KBH₄ (P4₂/nmc, #137), gap: G0W0
functional: the Bethe-Salpeter equation (on r2SCAN's bands, from G0W0's gap)
calculated excitation energy of the lowest bright exciton (using the G0W0 quasiparticle gap): 8.40 eV

SnNa₂O₂ (P2₁2₁2₁, #19), gap: G0W0
functional: the Bethe-Salpeter equation (on r2SCAN's bands, from G0W0's gap)
calculated excitation energy of the lowest bright exciton (using the G0W0 quasiparticle gap): 3.49 eV

SrAs₂O₆ (P3̄1m, #162)
functional: the Bethe-Salpeter equation (on r2SCAN's bands, from G0W0's gap)
calculated excitation energy of the lowest bright exciton (using the G0W0 quasiparticle gap): 6.17 eV

Si(NH2)F3 (C2221), gap: G0W0
functional: the Bethe-Salpeter equation (on r2SCAN's bands, from G0W0's gap)
calculated excitation energy of the lowest bright exciton (using the G0W0 quasiparticle gap): 10.22 eV

antifluorite K₂O, gap: G0W0
functional: the Bethe-Salpeter equation (on r2SCAN's bands, from G0W0's gap)
calculated excitation energy of the lowest bright exciton (using the G0W0 quasiparticle gap): 3.39 eV

cristobalite-type BPO₄ (I4̄, #82), gap: G0W0
functional: the Bethe-Salpeter equation (on r2SCAN's bands, from G0W0's gap)
calculated excitation energy of the lowest bright exciton (using the G0W0 quasiparticle gap): 10.67 eV

CdB₂₁N₂₁ (P3, #143)
functional: the Bethe-Salpeter equation (on r2SCAN's bands, from G0W0's gap)
calculated excitation energy of the lowest bright exciton (using the G0W0 quasiparticle gap): 4.78 eV

beta-TaLi₃O₄ (C2/c, #15)
functional: the Bethe-Salpeter equation (on r2SCAN's bands, from G0W0's gap)
calculated excitation energy of the lowest bright exciton (using the G0W0 quasiparticle gap): 5.94 eV

TiHf₂SiO₈ (I4̄m2, #119), gap: G0W0
functional: the Bethe-Salpeter equation (on r2SCAN's bands, from G0W0's gap)
calculated excitation energy of the lowest bright exciton (using the G0W0 quasiparticle gap): 5.64 eV

ordered Mg₀.₅Zn₀.₅O (F4̄3m, #216), gap: G0W0
functional: the Bethe-Salpeter equation (on r2SCAN's bands, from G0W0's gap)
calculated excitation energy of the lowest bright exciton (using the G0W0 quasiparticle gap): 3.94 eV

VSnCsO₄ (P3m1, #156), gap: G0W0
functional: the Bethe-Salpeter equation (on r2SCAN's bands, from G0W0's gap)
calculated excitation energy of the lowest bright exciton (using the G0W0 quasiparticle gap): 4.18 eV

antiferroelectric NaCN (Pmmn)
functional: the Bethe-Salpeter equation (on r2SCAN's bands, from G0W0's gap)
calculated excitation energy of the lowest bright exciton (using the G0W0 quasiparticle gap): 6.53 eV